Computed values

Crystal; Space group; System; Functional; Result
Al5 Cu7 Zr1; C2, No. 5; -; r2SCAN; "unit-cell edge length a 9.770 angstrom; cell parameter along the b axis 8.525 angstrom; c-axis length 4.879 angstrom"
Nb1 S6 Sn2; P-31m, No. 162; 2D slab, 3 ML; r²SCAN+D3(BJ); "nearest-neighbor distance averaged over all atoms 2.479 angstrom; out-of-plane distance between the outermost atoms 14.59 angstrom; mean spacing of neighbouring layers 5.869 angstrom"
Ag2 Ca1 Ga1(10-10) surface; R-3m, No. 166; 3.9-Å-thick slab; PBEsol; electron work function 3.3 eV
Cu1 Pd2 Zr1; I4/mmm, No. 139; -; PBEsol; "C13 142.8 GPa; C33 266.5 GPa; C44 82.44 GPa; Poisson's ratio (Hill) 0.331; longitudinal acoustic velocity (polycrystalline average) 5.187 km s⁻¹; polycrystalline transverse sound velocity 2.605 km s⁻¹"
Au12Ag3Cu; P4/mmm; neutral Au vacancy (site 3 of 5), 32-atom cell; PBEsol; average DOS within approximately ±0.4 eV of the Fermi level 0.300 states/eV per atom
Al4 Mo1; Cm, No. 8; -; HSE06; average DOS within approximately ±0.4 eV of the Fermi level 0.272 states/eV per atom
Mg1 Mn2 O8; -; substitutional tungsten impurity at the manganese site in a sheet, 1-in-6 replacement; HISS; cell spin magnetic moment 1 μB
O3 Si1 Zn1(010) surface; Pnc2, No. 30; 10.8-Å-thick slab; HSE06; calculated minimum direct band gap 4.632 eV